Within r²SCAN, KMgCuSe2 (#13) is found to have a lowest zone-center optical phonon frequency (negative if imaginary) of -39.07 cm^-1, a mean high-frequency relative permittivity of 4.391 and an orientationally averaged refractive index in the long-wavelength limit of 2.095.

Ta2CoAl3 (#166) (+1% uniaxial strain along [11-20]) was studied in EAM (force field) (remark: doubtful: it relaxed to a cell whose proportions differ from the given one's by over 8%), where its lowest zone-center optical phonon frequency (negative if imaginary) equals -45.79 cm^-1.

Within GGA-PBEsol, Ag2CdSiSSe3 (#8) is found to have a lowest zone-center optical phonon frequency (negative if imaginary) of 28.68 cm^-1.

Within r²SCAN, Ba4SrO5 (#87) is found to have a lowest zone-center optical phonon frequency (negative if imaginary) of 71.32 cm^-1, a mean high-frequency relative permittivity of 3.831, an orientationally averaged refractive index in the long-wavelength limit of 1.957 and a birefringence (ne − no) of 0.004.

1T-PtS2 (P-3m1) (+2.25% shear strain between [1-100] and [0001]) was studied in rev-vdW-DF2, where its lowest zone-center optical phonon frequency (negative if imaginary) equals 291.8 cm^-1.

Within rVV10, CH4 (methane) (#15) is found to have a lowest zone-center optical phonon frequency (negative if imaginary) of 36.20 cm^-1.

Within r²SCAN, Li3Tl2Br5 (C2/m) (+0.5% biaxial strain in the (001) plane) is found to have a lowest zone-center optical phonon frequency (negative if imaginary) of 28.44 cm^-1, a mean high-frequency relative permittivity of 3.671 and an orientationally averaged refractive index in the long-wavelength limit of 1.916.

Within r²SCAN, CsScSe2 (#166) is found to have a lowest zone-center optical phonon frequency (negative if imaginary) of 60.77 cm^-1, an average lattice thermal conductivity at 300 K of 2.808 W m⁻¹ K⁻¹, a lattice contribution to the thermal conductivity normal to the c axis at 300 K of 3.176 W m⁻¹ K⁻¹, a c-axis phonon thermal conductivity κph at T = 300 K of 2.072 W m⁻¹ K⁻¹ and a direction-averaged lattice contribution to the thermal conductivity at 300 K with every element isotopically pure of 2.830 W m⁻¹ K⁻¹.

Within GGA-PBEsol, Ca3S2Te (#164) is found to have a lowest zone-center optical phonon frequency (negative if imaginary) of 95.97 cm^-1, a mean high-frequency relative permittivity of 6.043 and an orientationally averaged refractive index in the long-wavelength limit of 2.458.

Ga4AlP4As (#119) was studied in GGA-PBEsol, where its lowest zone-center optical phonon frequency (negative if imaginary) equals 69.10 cm^-1.

LuNi4In (#216) was studied in r²SCAN, where its lowest zone-center optical phonon frequency (negative if imaginary) equals 121.5 cm^-1.

Li3PS3 (R3m) was studied in SevenNet-l3i5 (machine-learned potential), where its lowest zone-center optical phonon frequency (negative if imaginary) equals 117.7 cm^-1.

Within HSE06, MgLaNi2P2 (#164) (-1.5% biaxial strain in the (11-20) plane, other dimensions held) is found to have a lowest zone-center optical phonon frequency (negative if imaginary) of 124.5 cm^-1.

Within GGA-PBEsol, BaSnF4 (barium tin tetrafluoride) (#38) (on the lattice of BaGeF4) is found to have a lowest zone-center optical phonon frequency (negative if imaginary) of 88.28 cm^-1, a mean high-frequency relative permittivity of 2.910 and an orientationally averaged refractive index in the long-wavelength limit of 1.706.

Within MACE-MPA-0 (machine-learned potential), RbMoSO6 (#149) is found to have a lowest zone-center optical phonon frequency (negative if imaginary) of 74.99 cm^-1.

FeSi-type cobalt monosilicide was studied in MACE-MPA-0 (machine-learned potential), where its lowest zone-center optical phonon frequency (negative if imaginary) equals 175.8 cm^-1.